| compound | symmetry | case | method | E_vac − E_F [eV] |
|---|---|---|---|---|
| L12 Fe3Ga | Pm-3m | (1 0 0) surface plane, top layer FeGa, then 2 Fe | DFT (r2SCAN) | 4.6 |